{"compound": "clean (110)-oriented GaAs surface", "system": "surface As atom (bonded to Ga, and to 2 O of the adsorbate; 1.4 Å above the adsorbate-free surface's top heavy atom) beside reacted O3 (split into O2 (on As and Ga) and O (on Ga)), adsorbate coverage of 0.74 per nm²", "method": "r2SCAN ΔSCF on r2SCAN+rVV10 geometries", "remark": "its lab check passed, but had no case like this; its calibration, in a metal, may not carry over; other products may be lower; less sure, as electrons probably drifted into a level that the hole pulls down", "As 3d5/2 binding energy (referenced to the vacuum level of the adsorbate-free surface, calibrated to one measured line) [eV]": 47.60}